DFT results

[DFT-r2SCAN] Cu₂Ca (space group C2/m): width of the energy range where the principal components of Re ε differ in sign = 0.00 eV, average imaginary part of the interband relative permittivity (800–2500 nm) = 30
[DFT-r2SCAN] Au₂RuY₅ (space group Pbam): width of the energy range where the principal components of Re ε differ in sign = 0.00 eV, average imaginary part of the interband relative permittivity (800–2500 nm) = 36
[DFT-r2SCAN] Ta4WMo3 (space group Pmmm): width of the energy range where the principal components of Re ε differ in sign = 0.00 eV, average imaginary part of the interband relative permittivity (800–2500 nm) = 29
[DFT-r2SCAN] FeMgSc₂ (space group P4/mmm): width of the energy range where the principal components of Re ε differ in sign = 0.00 eV, average imaginary part of the interband relative permittivity (800–2500 nm) = 29